Calculated properties

A Ga atom (neighbours O at 1.81, 1.83 and 1.91 Å; H at 1.58 Å; nearest metal Ga at 3.02 Å; 1.58 Å from the defect) at an O vacancy holding one H (charge -1; as H on metal; the missing O was bonded to 1 In, 2 Ga and 1 Zn; nearest metals Ga at 1.7 Å, Zn at 2.1 Å, In at 2.3 Å, Ga at 2.6 Å and Ga at 3.4 Å) in amorphous In-Ga-Zn-O (In:Ga:Zn = 1:4:1) was studied in r2SCAN ΔSCF (remark: not checked against measurements; a learned potential made the glass; metals trap two of the electrons, and in HSE06 such forms are almost never as stable as charge +1; includes a lasting rearrangement of the glass; without the cell's charged background, about 0.2 eV higher per unit of positive charge), where its Ga 2p chemical shift in binding energy, referenced to the average of all Ga sites in the defect-free film equals 0.02 eV.
Within PBEsol ΔSCF on r2SCAN geometries, the complex formed by Te incorporated on the P sublattice and the Ga vacancy (TeP–VGa) in zinc-blende gallium(III) phosphide (F$\bar{4}$3m, no. 216) (charge -2, atom: Ga with 3 P at 2.35 to 2.36 Å and 1 Te at 2.61 Å, 2.6 Å from the defect) (remark: such values missed their lab check, which had only other elements; one k-point can split like atoms by about 0.3 eV) is found to have a Ga 2p XPS chemical shift relative to the defect-free host of -0.44 eV.
Within HSE06 ΔSCF on r2SCAN geometries, a random atom in amorphous In-Ga-O with In:Ga = 2:1 (defect-free) (remark: not checked against measurements; a learned potential made the glass) is found to have a Ga 2p XPS binding-energy shift from the element's mean in the defect-free film (16-site average) of 0.01 eV, a Ga 2p binding energy minus its mean over Ga atoms in the defect-free film, lowest of 16 sites of -0.69 eV, a Ga 2p BE shift vs. the defect-free film's Ga mean (highest of 16 sites) of 0.47 eV, a 1σ spread of the Ga 2p core-level binding-energy shift over 16 sites of 0.29 eV, a ΔE$_B$(Ga 2p) relative to the Ga average in the defect-free film (mean of the 7 sites coordinated to 4 O) of 0.08 eV and a ΔE$_B$(Ga 2p) relative to the Ga average in the defect-free film (mean of the 8 sites coordinated to 5 O) of 0.04 eV.
A Ga atom (with a share of the trapped electrons; neighbours O at 1.83, 1.89 and 1.90 Å; nearest metal Ga at 2.47 Å; 1.27 Å from the defect) at an O vacancy with one H 3.5 Å away (charge -1; as H on metal; the missing O was bonded to 2 Ga and 1 Zn; the metals nearest to the vacant site are Ga at 1.3 Å, Ga at 1.8 Å, Zn at 2.1 Å, Ga at 3.2 Å and Ga at 3.5 Å) in amorphous Ga-Zn-O with Ga:Zn = 2:1 was studied in HSE06 ΔSCF on r2SCAN geometries (remark: not checked against measurements; a learned potential made the glass; metals trap two of the electrons; without the cell's charged background, about 0.2 eV higher per unit of positive charge), where its Ga 2p chemical shift in binding energy, referenced to the average of all Ga sites in the defect-free film equals -0.98 eV.
The complex formed by C incorporated on the As sublattice and Si incorporated on the Ga sublattice (CAs–SiGa) in cubic gallium(III) arsenide (charge 0, atom: Ga with 1 C at 2.10 Å and 3 As at 2.50 to 2.53 Å, 2.1 Å from the defect) was studied in r2SCAN ΔSCF (remark: such values missed their lab check, which had only other elements; one k-point can split like atoms by about 0.3 eV), where its Ga 2p XPS chemical shift relative to the defect-free host equals 0.03 eV, its Ga 2p initial-state CLS vs. defect-free bulk equals -0.04 eV and its screening contribution to the Ga 2p binding-energy shift with respect to the pristine crystal equals 0.07 eV.
Within LAK ΔSCF on r2SCAN geometries, a Ga atom (with a share of the trapped electrons; neighbours O at 1.85, 1.92 and 1.94 Å; nearest metal Ga at 2.47 Å; 3.11 Å from the defect) at interstitial H (charge -1; as a hydroxyl; nearest metals Ga at 2.6 Å, In at 2.7 Å, Ga at 2.8 Å, Ga at 3.1 Å and Ga at 3.2 Å) in amorphous In-Ga-O with In:Ga = 1:5 (remark: not checked against measurements; a learned potential made the glass; metals trap two of the electrons, and in HSE06 such forms are almost never as stable as charge +1; includes a lasting rearrangement of the glass; without the cell's charged background, about 0.2 eV higher per unit of positive charge) is found to have a Ga 2p chemical shift in binding energy, referenced to the average of all Ga sites in the defect-free film of -0.44 eV.
A Ga atom (neighbours O at 1.84, 1.89 and 1.91 Å; H at 1.55 Å; nearest metal Zn at 2.95 Å; 1.55 Å from the defect) at an O vacancy holding one H (charge +1; as H on metal; the missing O was bonded to 1 In and 2 Ga; nearest metals Ga at 1.8 Å, Ga at 2.2 Å, In at 3.3 Å, In at 3.4 Å and Ga at 3.5 Å) in amorphous In-Ga-Zn-O (In:Ga:Zn = 1:2:1) was studied in HSE06 ΔSCF on r2SCAN geometries (remark: not checked against measurements; a learned potential made the glass; without the cell's charged background, about 0.2 eV higher per unit of positive charge), where its Ga 2p chemical shift in binding energy, referenced to the average of all Ga sites in the defect-free film equals -0.15 eV.
A Ga atom (neighbours O at 1.84, 1.85, 1.86 and 1.98 Å; nearest metal In at 2.99 Å; 2.72 Å from the defect) at interstitial H (charge +1; as a hydroxyl; nearest metals In at 2.6 Å, In at 2.7 Å, Ga at 2.7 Å, In at 2.8 Å and In at 3.0 Å) in amorphous In-Ga-Zn-O (In:Ga:Zn = 2:1:2) was studied in r2SCAN ΔSCF (remark: not checked against measurements; a learned potential made the glass; without the cell's charged background, about 0.2 eV higher per unit of positive charge), where its Ga 2p chemical shift in binding energy, referenced to the average of all Ga sites in the defect-free film equals 0.38 eV.
A Ga atom (neighbours O at 1.84, 1.84 and 1.86 Å; H at 1.67 Å; nearest metal Ga at 3.01 Å; 1.67 Å from the defect) at interstitial H (charge -1; as H on metal; nearest metals Ga at 1.7 Å, Zn at 1.7 Å, Ga at 2.5 Å, In at 3.5 Å and In at 3.6 Å) in amorphous In-Ga-Zn-O (In:Ga:Zn = 2:3:1) was studied in LAK ΔSCF on r2SCAN geometries (remark: not checked against measurements; a learned potential made the glass; usually not the lowest form at this charge; includes a lasting rearrangement of the glass; without the cell's charged background, about 0.2 eV higher per unit of positive charge), where its Ga 2p chemical shift in binding energy, referenced to the average of all Ga sites in the defect-free film equals 0.03 eV.
The complex formed by Ga incorporated on the Mg sublattice and the O vacancy (GaMg–VO) in periclase (magnesia) (charge -1, atom: Ga with 5 O at 2.31 to 2.49 Å and 8 Mg at 2.86 to 2.98 Å, part of the defect) was studied in r2SCAN ΔSCF (remark: such values missed their lab check, which had only other elements), where its ΔE$_B$(Ga 2p) relative to Ga_Mg (q = +1) equals -3.15 eV, its Ga 2p initial-state CLS vs. Ga_Mg (q = +1) equals -2.26 eV and its final-state component of the Ga 2p CLS (vs. Ga_Mg with q = +1) equals -0.89 eV.
The complex formed by Ga incorporated on the Zr sublattice and La incorporated on the Zr sublattice (GaZr–LaZr) in monoclinic zirconium oxide (charge -2, atom: Ga with 6 O at 1.89 to 2.18 Å, part of the defect) was studied in r2SCAN ΔSCF (remark: such values missed their lab check, which had only other elements), where its ΔE$_B$(Ga 2p) relative to Ga_Zr (q = -1) equals -0.31 eV, its Ga 2p initial-state CLS vs. Ga_Zr (q = -1) equals -0.32 eV and its final-state component of the Ga 2p CLS (vs. Ga_Zr with q = -1) equals 0.01 eV.
Cd on Ga's site in wurtzite GaN (P63mc) (charge -1, atom: Ga with 4 N at 1.89 to 1.96 Å, 3.2 Å from the defect) was studied in r2SCAN ΔSCF (remark: such values missed their lab check, which had only other elements), where its Ga 2p XPS chemical shift relative to the defect-free host equals -0.51 eV, its Ga 2p initial-state CLS vs. defect-free bulk equals -0.50 eV and its screening contribution to the Ga 2p binding-energy shift with respect to the pristine crystal equals -0.01 eV.